Computed values

Crystal	System	Functional	Remark	Thermochemical reaction threshold ΔE(0 K) [eV]
gas-phase dissociative electron attachment e⁻ + disilazane → SiH3NHSiH2⁻ + H	-	r2SCAN-D4//ωB97X-D3(BJ)	not checked against measurements	2.41
gas-phase dissociative ionization e⁻ + W(SiMe3)F5 → W(SiMe3)F4⁺ + F + 2 e⁻	-	B2GP-PLYP-D3(BJ)//ωB97X-D3(BJ)	not checked against measurements; a ground state's spin is unsure	11.93
electron-impact polar dissociation of Ge(NH2) gas to NH2⁻ + Ge⁺	-	r2SCAN-D4//ωB97X-D3(BJ)	not checked against measurements	11.03
the gas-phase dissociative electron attachment e⁻ + CrO2Cl(NH2) → CrO2Cl + NH2⁻	-	CCSD(T)//ωB97X-D3(BJ)	not checked against measurements; some of this molecule's thresholds have a large triples correction; spin-contaminated	2.72
gas-phase dissociative electron attachment e⁻ + WO2(OMe) → WO(OMe) + O⁻	-	PBE0-D3(BJ)//ωB97X-D3(BJ)	not checked against measurements	5.69
the gas-phase dissociative electron attachment e⁻ + SiClI3 → SiI3⁻ + Cl	-	CCSD(T)//ωB97X-D3(BJ)	not checked against measurements	1.01
the gas-phase ion-pair formation e⁻ + GaH2(NMe3) → GaH(NMe3)⁺ + H⁻ + e⁻	-	PBE0-D3(BJ)//ωB97X-D3(BJ)	not checked against measurements	7.98
the gas-phase dissociative ionization e⁻ + FeMe2 → FeMe⁺ + CH3 + 2 e⁻	-	ωB97M-V//ωB97X-D3(BJ)	not checked against measurements	9.71
the gas-phase ion-pair formation e⁻ + aniline → C6H6N⁺ (SMILES [NH]c1ccccc1) + H⁻ + e⁻	-	ωB97M-V//ωB97X-D3(BJ)	not checked against measurements	11.09
gas-phase reaction e + IrH(CO) → CO⁺ + IrH + 2e	-	r2SCAN-D4//ωB97X-D3(BJ)	not checked against measurements; includes a large, rough spin-orbit shift	16.64
gas-phase dissociative electron attachment e⁻ + GeHMeCl2 → GeHMeCl⁻ + Cl	-	CCSD(T)//ωB97X-D3(BJ)	not checked against measurements	2.06
gas-phase DEA channel BCl2(NH2) + e⁻ → BCl2 + NH2⁻	-	r2SCAN-D4//ωB97X-D3(BJ)	not checked against measurements	4.92
electron-induced heterolytic cleavage As2H4 → AsH2AsH⁺ + H⁻ in the gas phase	parent molecule: diarsane	r2SCAN-D4//ωB97X-D3(BJ)	not checked against measurements	10.51
gas-phase dissociative ionization e⁻ + InH3(py) → InH3 + pyridine⁺ + 2 e⁻	py: pyridine	B2GP-PLYP-D3(BJ)//ωB97X-D3(BJ)	not checked against measurements	10.00
gas-phase dissociative ionization e⁻ + Me2SO → CH3SO⁺ + CH3 + 2 e⁻	parent molecule: dimethyl sulfoxide	B2GP-PLYP-D3(BJ)//ωB97X-D3(BJ)	not checked against measurements	11.16
the gas-phase dissociative electron attachment e⁻ + WCpH2 → WH2 + Cp⁻	-	r2SCAN-D4//ωB97X-D3(BJ)	not checked against measurements; a ground state's spin is unsure	2.33
gas-phase dissociative electron attachment e⁻ + ReO(NMe2) → Re(NMe2)⁻ + O	-	ωB97M-V//ωB97X-D3(BJ)	not checked against measurements	6.10
capture of a free electron by vapor-phase NiCl2(C2H4) with dissociation to NiCl2⁻ + C2H4	-	PBE0-D3(BJ)//ωB97X-D3(BJ)	not checked against measurements	-2.20
dissociative attachment process e + HO2 → H⁻ + O2 in the gas phase	parent molecule: hydroperoxyl radical	PBE0-D3(BJ)//ωB97X-D3(BJ)	not checked against measurements	1.34
gas-phase dissociative electron attachment e⁻ + Rh(EtCp) → Rh⁻ + EtCp	-	ωB97M-V//ωB97X-D3(BJ)	not checked against measurements; an atom's spin-orbit lowering may be too small	2.22
gas-phase dissociative ionization e⁻ + HfCp(OMe)2 → HfCp(OMe) + OCH3⁺ (rearranged) + 2 e⁻	-	B2GP-PLYP-D3(BJ)//ωB97X-D3(BJ)	not checked against measurements	12.31
gas-phase dissociative ionization e⁻ + TeCl(SMe) → Te(SMe) + Cl⁺ + 2 e⁻	-	r2SCAN-D4//ωB97X-D3(BJ)	not checked against measurements	15.62
SiF3⁻ + GeH3⁺ ion-pair channel of gas-phase Si(GeH3)F3 under electron impact	-	CCSD(T)//ωB97X-D3(BJ)	not checked against measurements	9.01
gas-phase reaction e + Si(SiH3)F2 → SiH3⁺ + SiF2 + 2e	-	r2SCAN-D4//ωB97X-D3(BJ)	not checked against measurements	9.72